{"formula": "gaseous Ag(dmae)", "case": "name: (2-dimethylaminoethoxo)silver", "xc": "binary-encounter-Bethe (BEB) theory on G0W0 levels//ωB97X-D3(BJ)", "remark": "not checked against measurements", "peak total electron-impact ionization cross section [Å²]": 23.0, "electron energy at the peak of the ionization cross section [eV]": 78}
{"formula": "amorphous ternary oxide containing indium and gallium in a mole ratio of 1 to 2", "case": "Ga atom (bonded to 4 O at 1.77 to 1.93 Å), pristine structure from quench run 7", "xc": "r2SCAN with semicore states", "remark": "such values missed their lab check; a learned potential made the glass", "quadrupole coupling C_Q of ⁷¹Ga [MHz]": -24.1}
{"formula": "hydroxylated α-Al2O3(0001) surface with 15.3 bridging OH groups per nm²", "case": "band of the antisymmetric deformation of CH3 bonded to Al (4 modes per cell) at the reacting site after the step O-SiMe3* + AlMe3 → O-AlMe2* + SiMe4 (earlier: SiMe3(NMe2) binds at O-H and loses NMe2 as HNMe2), cell area 1.4 nm²", "xc": "DFT-PBEsol", "remark": "such values missed their lab check in r2SCAN+rVV10; the product may have lower forms", "harmonic wavenumber (intensity-weighted mean) [cm-1]": 1401}
{"formula": "In on Si's site with added H near the interface of SiO2 on Si0.75Ge0.25(001) strained to Si", "case": "3.5 Å from interface 1 on the Si0.75Ge0.25 side", "xc": "DFT (r2SCAN)", "remark": "one site in one model; not checked against measurements", "binding energy (positive if bound) relative to interstitial H 8.3 Å into the Si0.75Ge0.25 (Fermi level at the VBM of Si0.75Ge0.25) [eV]": 1.06, "binding energy (positive if bound) relative to interstitial H 8.3 Å into the Si0.75Ge0.25 (Fermi level at mid-gap of Si0.75Ge0.25) [eV]": 0.98, "binding energy (positive if bound) relative to interstitial H 8.3 Å into the Si0.75Ge0.25 (Fermi level at the CBM of Si0.75Ge0.25) [eV]": 0.41}
{"formula": "freestanding (001)-oriented monoclinic Hf0.5Zr0.5O2 (P21/c) thin film with a thickness of 6 cation layers", "case": "cations ordered in alternating Hf and Zr planes, 4 H2O per surface, in-plane cell area 27 Å²", "xc": "r2SCAN+rVV10", "remark": "the same calculation in HSE06 missed its lab check; some molecules are loosely bound and turn easily; sensitive to the arrangement of H; the k-mesh can miss a band edge", "ionisation energy (from the bulk band edge, face with the lower vacuum level) [eV]": 6.69}
{"formula": "the reaction ZrBr4* + SiI3* → ZrBr3* + SiBrI3* on Si-terminated ZrSi2(021) (axes c < a < b)", "xc": "RPBE//rev-vdW-DF2", "remark": "only an estimate, as no saddle converged; the top lies below the separated reactants or products", "activation barrier from the separately adsorbed reactants [eV]": 0.39}
{"formula": "amorphous In-Ga-Zn oxide (In:Ga:Zn = 4:1:1)", "case": "O atom (bonded to 4 In; 2.70 Å from the defect) at an O vacancy (charge 0; the missing O was bonded to 4 In; nearest metals In at 1.8 Å, In at 2.1 Å, In at 2.2 Å, In at 2.8 Å and In at 3.5 Å)", "xc": "HSE06 on r2SCAN geometries", "remark": "such values missed their lab check; a learned potential made the glass; includes a lasting rearrangement of the glass", "quadrupole coupling C_Q of ¹⁷O [MHz]": -2.03}
{"formula": "bare Co(0001) slab", "case": "Al atom (bonded to 4 Co of the surface) of the adsorbed product of the step AlMe* → Al* + Me* (earlier: AlMe3 monomer dissociates at its bond to Me, then the fragment gives Me to the face), θ = 1.19 nm⁻²", "xc": "r2SCAN on r2SCAN+rVV10 geometries", "remark": "the product may have lower forms", "Bader charge of Al (ground state) [e]": 0.86, "Bader charge of Al (with the core hole, counting its charge) [e]": 0.09, "local spin moment of Al (ground state) [μB]": 0.01, "local spin moment of Al (with the core hole) [μB]": -0.14, "adsorbate's gain of Bader electrons with the core hole (which overstates the charge transfer)": 1.73}